DFT results

Crystal; System; Theory; Remark; Result
amorphous SiO2 with 1.4 free OH per nm²; one impact of a neutral 5 eV H atom, incident along the normal, aimed at a point 0.1 Å from the highest Si atom, on a line that passes 1.28 Å from O at the top and 1.96 Å from H 0.1 Å above the top, slab at 0 K, depths below the host's highest atom, negative above it; r2SCAN molecular dynamics; "one trajectory, not a mean; a learned potential made the glass"; "distance from the projectile to the nearest atom at 0.3 fs 2.82 angstrom; distance from the projectile to the nearest atom at 2.3 fs 2.28 angstrom; distance from the projectile to the nearest atom at 4.4 fs 1.80 angstrom; distance from the projectile to the nearest atom at 6.6 fs 1.46 angstrom; distance from the projectile to the nearest atom at 9.4 fs 1.13 angstrom; distance from the projectile to the nearest atom at 10.3 fs 1.21 angstrom"
bare Pt(111); one impact of a neutral 6.8 eV Xe atom, incident at 30° from the normal, on a line that passes 0.68 Å from Pt at the top and 1.95 Å from Pt at the top, slab at 0 K, depths below the host's highest atom, negative above it; r2SCAN molecular dynamics; one trajectory, not a mean; "distance from the projectile to the nearest atom at 132.2 fs 2.77 angstrom; distance from the projectile to the nearest atom at 168.2 fs 3.15 angstrom; distance from the projectile to the nearest atom at 204.2 fs 3.41 angstrom; distance from the projectile to the nearest atom at 240.2 fs 3.76 angstrom; distance from the projectile to the nearest atom at 276.2 fs 4.18 angstrom; distance from the projectile to the nearest atom at 312.2 fs 4.67 angstrom"
uncovered W(110) substrate; one impact of a neutral 50 eV Ar atom, normally incident on a substrate at 0 K, aimed 0.1 Å off the outermost tungsten atom, along a line 0.10 Å from top-layer tungsten and 1.48 Å from tungsten 2.1 Å beneath the top, depths from the outermost substrate atom, negative on the vacuum side; r2SCAN molecular dynamics; one trajectory, not a mean; "distance from the projectile to the nearest atom at 27.1 fs 1.79 angstrom; distance from the projectile to the nearest atom at 33.6 fs 2.78 angstrom; distance from the projectile to the nearest atom at 39.7 fs 3.71 angstrom; distance from the projectile to the nearest atom at 45.8 fs 4.21 angstrom; distance from the projectile to the nearest atom at 51.8 fs 4.72 angstrom"
bare monoclinic HfO2(-111) slab; one impact of a neutral 35 eV Ar atom, incident along the normal, aimed at a point 0.1 Å from the highest Hf atom, on a line that passes 1.69 Å from O at the top and 0.10 Å from Hf 0.9 Å below the top, slab at 0 K, depths below the host's highest atom, negative above it; r2SCAN molecular dynamics; one trajectory, not a mean; "distance from the projectile to the nearest atom at 1 fs 3.90 angstrom; distance from the projectile to the nearest atom at 6 fs 3.33 angstrom; distance from the projectile to the nearest atom at 11 fs 2.79 angstrom; distance from the projectile to the nearest atom at 16 fs 2.32 angstrom; distance from the projectile to the nearest atom at 21.2 fs 1.83 angstrom; distance from the projectile to the nearest atom at 26.2 fs 1.48 angstrom"
single-layer MoS2; one impact of a neutral 5 eV Cl atom, normal impact, aim point at in-plane distances of 1.44 and 1.89 Å from two outermost-layer S atoms, sample at 0 K, depths referenced to the topmost host atom, negative outward; r2SCAN molecular dynamics; one trajectory, not a mean; "distance from the projectile to the nearest atom at 1.3 fs 3.72 angstrom; distance from the projectile to the nearest atom at 13 fs 3.15 angstrom; distance from the projectile to the nearest atom at 24.5 fs 2.59 angstrom; distance from the projectile to the nearest atom at 36.6 fs 2.07 angstrom; distance from the projectile to the nearest atom at 51 fs 1.79 angstrom; distance from the projectile to the nearest atom at 65.5 fs 2.16 angstrom"
graphite (0001) substrate; one impact of a neutral 30 eV Ar atom, normal impact, aim point at in-plane distances of 0.70 and 0.72 Å from two outermost-layer C atoms, sample at 0 K, depths referenced to the topmost host atom, negative outward; r2SCAN molecular dynamics; one trajectory, not a mean; "distance from the projectile to the nearest atom at 71 fs 3.09 angstrom; distance from the projectile to the nearest atom at 96.4 fs 2.97 angstrom; distance from the projectile to the nearest atom at 118 fs 2.93 angstrom; distance from the projectile to the nearest atom at 137.3 fs 3.24 angstrom; distance from the projectile to the nearest atom at 156.9 fs 3.84 angstrom"
pristine Si(100) in the p(2×2) asymmetric-dimer structure; one impact of a neutral 12 eV He atom, incidence ⊥ surface, top-layer Si 1.79 Å off the incident axis, another Si 0.84 Å off it at depth 1.4 Å, slab T = 0 K, depth from the top host atom (+ below, − above); r2SCAN molecular dynamics; one trajectory, not a mean; "distance from the projectile to the nearest atom at 18.8 fs 1.60 angstrom; distance from the projectile to the nearest atom at 22.6 fs 1.34 angstrom; distance from the projectile to the nearest atom at 28.7 fs 1.32 angstrom; distance from the projectile to the nearest atom at 35.2 fs 1.87 angstrom; distance from the projectile to the nearest atom at 41.9 fs 2.48 angstrom; distance from the projectile to the nearest atom at 48.2 fs 3.42 angstrom"
uncovered Cu(111) substrate; one impact of a neutral 35 eV Ar atom, normally incident on a substrate at 0 K, aimed 0.1 Å off the outermost copper atom, along a line 0.10 Å from top-layer copper and 1.36 Å from copper 2.1 Å beneath the top, depths from the outermost substrate atom, negative on the vacuum side; r2SCAN molecular dynamics; one trajectory, not a mean; "distance from the projectile to the nearest atom at 1 fs 3.97 angstrom; distance from the projectile to the nearest atom at 6 fs 3.32 angstrom; distance from the projectile to the nearest atom at 11 fs 2.67 angstrom; distance from the projectile to the nearest atom at 16 fs 2.03 angstrom; distance from the projectile to the nearest atom at 21.4 fs 1.42 angstrom; distance from the projectile to the nearest atom at 23.9 fs 1.31 angstrom"